Computed values

La₂GaTe [Cmcm] by Boltzmann equation in r²SCAN+rVV10 (remark: without scattering by electrons or spins; metallic, and in good metals electrons carry most of the heat; the lattice part leaves out scattering by electrons, so may be too high) => max-to-min anisotropy ratio of the phonon thermal conductivity at room temperature from r²SCAN BTE calculations 2.89, worst-direction phonon thermal conductivity kph at room temperature (Boltzmann transport, r2SCAN) 2.26 W m-1 K-1, average lattice thermal conductivity at room temperature (r2SCAN+rVV10) 4.99 W m-1 K-1
CrTaO4 [I41md] by Boltzmann equation in r²SCAN (remark: without scattering by spins) => max-to-min anisotropy ratio of the phonon thermal conductivity at room temperature from r²SCAN BTE calculations 1.09, worst-direction phonon thermal conductivity kph at room temperature (Boltzmann transport, r2SCAN) 15.00 W m-1 K-1, mean phonon thermal conductivity at room temperature calculated with the r2SCAN functional 15.45 W m-1 K-1
La2SnTe [C2/c] by Boltzmann equation in r²SCAN+rVV10 (remark: without scattering by electrons; metallic, and in good metals electrons carry most of the heat; the lattice part leaves out scattering by electrons, so may be too high) => max-to-min anisotropy ratio of the phonon thermal conductivity at room temperature from r²SCAN BTE calculations 1.17, worst-direction phonon thermal conductivity kph at room temperature (Boltzmann transport, r2SCAN) 14.61 W m-1 K-1, mean κ_lat at room temperature obtained by solving the phonon Boltzmann equation with r2SCAN force constants 16.07 W m-1 K-1
BiMoO₄ [Cmcm] by Boltzmann equation in r²SCAN (remark: without scattering by electrons; metallic, and in good metals electrons carry most of the heat; the lattice part leaves out scattering by electrons, so may be too high) => max-to-min anisotropy ratio of the phonon thermal conductivity at room temperature from r²SCAN BTE calculations 3.24, worst-direction phonon thermal conductivity kph at room temperature (Boltzmann transport, r2SCAN) 2.15 W m-1 K-1, mean phonon thermal conductivity at room temperature calculated with the r2SCAN functional 4.1 W m-1 K-1
AgCuZnGeTe₄ [I4̄] by Boltzmann equation in r²SCAN+rVV10 (remark: without scattering by electrons) => max-to-min anisotropy ratio of the phonon thermal conductivity at room temperature from r²SCAN BTE calculations 1.20, worst-direction phonon thermal conductivity kph at room temperature (Boltzmann transport, r2SCAN) 2.82 W m-1 K-1, mean κ_lat at room temperature obtained by solving the phonon Boltzmann equation with r2SCAN force constants 3.21 W m-1 K-1
In6IrO12 [R-3] by Boltzmann equation in r²SCAN (remark: without scattering by spins) => max-to-min anisotropy ratio of the phonon thermal conductivity at room temperature from r²SCAN BTE calculations 1.38, worst-direction phonon thermal conductivity kph at room temperature (Boltzmann transport, r2SCAN) 3.36 W m-1 K-1, mean phonon thermal conductivity at room temperature calculated with the r2SCAN functional 3.79 W m-1 K-1
MgCd3Se4 [P-43m] by Boltzmann equation in r²SCAN+rVV10 => max-to-min anisotropy ratio of the phonon thermal conductivity at room temperature from r²SCAN BTE calculations 1.00, worst-direction phonon thermal conductivity kph at room temperature (Boltzmann transport, r2SCAN) 4.73 W m-1 K-1, mode-averaged phonon linewidth normalized by frequency at room temperature in r2SCAN with van der Waals corrections 1.9 %, mean κ_lat at room temperature obtained by solving the phonon Boltzmann equation with r2SCAN force constants 4.73 W m-1 K-1
defect chalcopyrite HgAl₂Te₄ by Boltzmann equation in r²SCAN+rVV10 => max-to-min anisotropy ratio of the phonon thermal conductivity at room temperature from r²SCAN BTE calculations 1.05, worst-direction phonon thermal conductivity kph at room temperature (Boltzmann transport, r2SCAN) 1.83 W m-1 K-1, mode-averaged phonon linewidth normalized by frequency at room temperature in r2SCAN with van der Waals corrections 1.3 %, mean κ_lat at room temperature obtained by solving the phonon Boltzmann equation with r2SCAN force constants 1.89 W m-1 K-1
MgHg₂Te₃ [Cc] by Boltzmann equation in r²SCAN+rVV10 => max-to-min anisotropy ratio of the phonon thermal conductivity at room temperature from r²SCAN BTE calculations 1.25, worst-direction phonon thermal conductivity kph at room temperature (Boltzmann transport, r2SCAN) 0.40 W m-1 K-1, average phonon linewidth-to-frequency ratio at room temperature from the Boltzmann transport equation with r2SCAN 7.57 %, average lattice thermal conductivity at room temperature (r2SCAN+rVV10) 0.438 W m-1 K-1
Ga₄Bi₃As [P4̄3m] by Boltzmann equation in r²SCAN+rVV10 (remark: without scattering by electrons; metallic, and in good metals electrons carry most of the heat; the lattice part leaves out scattering by electrons, so may be too high) => max-to-min anisotropy ratio of the phonon thermal conductivity at room temperature from r²SCAN BTE calculations 1.00, worst-direction phonon thermal conductivity kph at room temperature (Boltzmann transport, r2SCAN) 9.40 W m-1 K-1, mean κ_lat at room temperature obtained by solving the phonon Boltzmann equation with r2SCAN force constants 9.40 W m-1 K-1
cubic hafnium(IV) nitride [I4̄3d] by Boltzmann equation in r²SCAN => max-to-min anisotropy ratio of the phonon thermal conductivity at room temperature from r²SCAN BTE calculations 1.00, worst-direction phonon thermal conductivity kph at room temperature (Boltzmann transport, r2SCAN) 6.77 W m-1 K-1, mean fractional phonon linewidth ⟨Γ/ω⟩ at room temperature from r²SCAN 1.4 %
Cr₄SnS₈ [F4̄3m] by Boltzmann equation in r²SCAN (remark: without scattering by spins) => max-to-min anisotropy ratio of the phonon thermal conductivity at room temperature from r²SCAN BTE calculations 1.00, worst-direction phonon thermal conductivity kph at room temperature (Boltzmann transport, r2SCAN) 14.37 W m-1 K-1, mean phonon thermal conductivity at room temperature calculated with the r2SCAN functional 14.37 W m-1 K-1
Cu₂CdSnTe₂S₂ [Fmm2] by Boltzmann equation in r²SCAN (remark: without scattering by electrons) => max-to-min anisotropy ratio of the phonon thermal conductivity at room temperature from r²SCAN BTE calculations 1.48, worst-direction phonon thermal conductivity kph at room temperature (Boltzmann transport, r2SCAN) 2.84 W m-1 K-1, mean κ_lat at room temperature obtained by solving the phonon Boltzmann equation with r2SCAN force constants 3.56 W m-1 K-1
Y₃InTe₂ [Immm] by Boltzmann equation in r²SCAN+rVV10 (remark: without scattering by electrons; metallic, and in good metals electrons carry most of the heat; the lattice part leaves out scattering by electrons, so may be too high) => max-to-min anisotropy ratio of the phonon thermal conductivity at room temperature from r²SCAN BTE calculations 1.65, worst-direction phonon thermal conductivity kph at room temperature (Boltzmann transport, r2SCAN) 13.94 W m-1 K-1, average lattice thermal conductivity at room temperature (r2SCAN+rVV10) 16.97 W m-1 K-1
Bi₂NiO₆ [P4₂/mnm] by Boltzmann equation in r²SCAN (remark: without scattering by electrons or spins) => max-to-min anisotropy ratio of the phonon thermal conductivity at room temperature from r²SCAN BTE calculations 1.04, worst-direction phonon thermal conductivity kph at room temperature (Boltzmann transport, r2SCAN) 9.66 W m-1 K-1, mean phonon thermal conductivity at room temperature calculated with the r2SCAN functional 9.8 W m-1 K-1
Y5CuTe4 [I4/m] by Boltzmann equation in r²SCAN+rVV10 (remark: without scattering by electrons; metallic, and in good metals electrons carry most of the heat; the lattice part leaves out scattering by electrons, so may be too high) => max-to-min anisotropy ratio of the phonon thermal conductivity at room temperature from r²SCAN BTE calculations 1.73, worst-direction phonon thermal conductivity kph at room temperature (Boltzmann transport, r2SCAN) 6.40 W m-1 K-1, mean κ_lat at room temperature obtained by solving the phonon Boltzmann equation with r2SCAN force constants 7.96 W m-1 K-1
RuSn [P2₁3] by Boltzmann equation in r²SCAN => max-to-min anisotropy ratio of the phonon thermal conductivity at room temperature from r²SCAN BTE calculations 1.00, worst-direction phonon thermal conductivity kph at room temperature (Boltzmann transport, r2SCAN) 5.04 W m-1 K-1, mean fractional phonon linewidth ⟨Γ/ω⟩ at room temperature from r²SCAN 1.0 %, mean κ_lat at room temperature obtained by solving the phonon Boltzmann equation with r2SCAN force constants 5.04 W m-1 K-1
Hf₆PtC₄ [Cmcm] by Boltzmann equation in r²SCAN (remark: without scattering by electrons; metallic, and in good metals electrons carry most of the heat; the lattice part leaves out scattering by electrons, so may be too high) => max-to-min anisotropy ratio of the phonon thermal conductivity at room temperature from r²SCAN BTE calculations 2.43, worst-direction phonon thermal conductivity kph at room temperature (Boltzmann transport, r2SCAN) 8.40 W m-1 K-1, mean κ_lat at room temperature obtained by solving the phonon Boltzmann equation with r2SCAN force constants 13.85 W m-1 K-1
HfMoSb4 [Cm] by Boltzmann equation in r²SCAN (remark: without scattering by electrons) => max-to-min anisotropy ratio of the phonon thermal conductivity at room temperature from r²SCAN BTE calculations 1.15, worst-direction phonon thermal conductivity kph at room temperature (Boltzmann transport, r2SCAN) 6.84 W m-1 K-1, mean κ_lat at room temperature obtained by solving the phonon Boltzmann equation with r2SCAN force constants 7.40 W m-1 K-1
Na₂VS₂F [P3̄m1] by Boltzmann equation in r²SCAN+rVV10 (remark: without scattering by spins) => max-to-min anisotropy ratio of the phonon thermal conductivity at room temperature from r²SCAN BTE calculations 2.13, worst-direction phonon thermal conductivity kph at room temperature (Boltzmann transport, r2SCAN) 2.46 W m-1 K-1, average lattice thermal conductivity at room temperature (r2SCAN+rVV10) 4.3 W m-1 K-1
Ag₂GaAlTe₄ [I4̄] by Boltzmann equation in r²SCAN => max-to-min anisotropy ratio of the phonon thermal conductivity at room temperature from r²SCAN BTE calculations 1.03, worst-direction phonon thermal conductivity kph at room temperature (Boltzmann transport, r2SCAN) 1.61 W m-1 K-1, mean fractional phonon linewidth ⟨Γ/ω⟩ at room temperature from r²SCAN 2.8 %, mean κ_lat at room temperature obtained by solving the phonon Boltzmann equation with r2SCAN force constants 1.65 W m-1 K-1
MgCd₂Te₃ [Cc] by Boltzmann equation in r²SCAN+rVV10 => max-to-min anisotropy ratio of the phonon thermal conductivity at room temperature from r²SCAN BTE calculations 1.13, worst-direction phonon thermal conductivity kph at room temperature (Boltzmann transport, r2SCAN) 3.25 W m-1 K-1, average phonon linewidth-to-frequency ratio at room temperature from the Boltzmann transport equation with r2SCAN 1.77 %, mean κ_lat at room temperature obtained by solving the phonon Boltzmann equation with r2SCAN force constants 3.43 W m-1 K-1, average lattice thermal conductivity at room temperature for a grain size of 20 nm (r2SCAN+rVV10) 0.885 W m-1 K-1
rock-salt manganese(II) telluride [Fm3̄m] by Boltzmann equation in r²SCAN+rVV10 (remark: without scattering by spins) => max-to-min anisotropy ratio of the phonon thermal conductivity at room temperature from r²SCAN BTE calculations 1.00, worst-direction phonon thermal conductivity kph at room temperature (Boltzmann transport, r2SCAN) 3.20 W m-1 K-1, mean κ_lat at room temperature obtained by solving the phonon Boltzmann equation with r2SCAN force constants 3.20 W m-1 K-1 [experiment: MnTe (P63/mmc): thermal conductivity 0.013 W/(cm K), or 1.3 W/(m K) (298 K, stoichiometric)]
BaLa4Cu4FeO13 [P4/m] by Boltzmann equation in r²SCAN (remark: without scattering by electrons or spins; metallic, and in good metals electrons carry most of the heat; the lattice part leaves out scattering by electrons, so may be too high) => max-to-min anisotropy ratio of the phonon thermal conductivity at room temperature from r²SCAN BTE calculations 1.98, worst-direction phonon thermal conductivity kph at room temperature (Boltzmann transport, r2SCAN) 2.05 W m-1 K-1, mean phonon thermal conductivity at room temperature calculated with the r2SCAN functional 2.73 W m-1 K-1